First-principles data

Calculations on CaHfN$_{2}$ (space group No. 141) with r²SCAN yield a harmonic mean of the directional hole effective masses of 0.588 mₑ.
With LDA, we obtain for UCo$_{2}$Ni$_{2}$In (space group No. 20) a N(E) within ~0.4 eV of E$_{F}$ of 1.215 states/eV per atom.
With r²SCAN, we obtain for Be$_{2}$Ge$_{2}$PSbAs$_{2}$ (space group No. 1) (P1 configuration, 58% heteroatomic pairs) a mass density of 4.714 g/cm³, an average nearest-neighbour interatomic distance of 2.277 Å, an a-axis lattice constant of 6.685 Å, a b-axis lattice constant of 6.692 Å and a unit-cell parameter c of 7.757 Å.
Calculations on C$_{10}$H$_{4}$N$_{4}$S$_{4}$ (space group No. 14) with LDA (remark: doubtful) yield a harmonic mean of the directional hole effective masses of 1.348 mₑ.
With LDA, we obtain for MgCdZnSe$_{3}$ (space group No. 186) (under an applied pressure of 6 GPa) a m$_{e}$* of 0.12 mₑ.
Calculations on Rh$_{5}$Co (space group No. 164) with r²SCAN (remark: doubtful) yield an orbital moment m$_{orb}$ of the most strongly magnetic element of 0.104 μB.
With LDA, we obtain for Ge2N2O (space group Cmc21) (remark: doubtful) a harmonic mean of the directional hole effective masses of 1.492 mₑ.
Calculations on CoPdPt$_{6}$Ni$_{6}$ (space group No. 8) with MACE-MPA-0 (machine-learned potential) yield an E$_{f}$ of 0.0 eV/atom.